First-principles data

BEEF-vdW predicts that hexagonal Cd₂Y (#191) has a near-Fermi-level density of states (DOS, window half-width ≈ 0.2 eV) of 0.767 states/eV per atom and an average band velocity magnitude at EF of 5.083 10⁵ m/s.

HSE06 hybrid DFT predicts that Ag2B2TeS2Se (C2) has an average volume per atom of 18.5 Å³ per atom.

r2SCAN meta-GGA gives ZrIrAgAl (F-43m) (remark: without LO-TO splitting) a highest-frequency Γ mode without LO–TO splitting of 242 1/cm.

Stillinger-Weber (force field) predicts that Cd4SSe3 (Pm) (-0.8% biaxial strain in the (001) plane) has a lowest zone-center optical phonon frequency (negative if imaginary) of 76.54 1/cm.